{"compound": "tetragonal InAg2BS4", "space_group": "I-4, No. 82", "method": "r2SCAN+rVV10", "density [g/cm³]": 4.89, "energy above competing phases [meV/atom]": 13, "cohesive energy [eV/atom]": 3.89}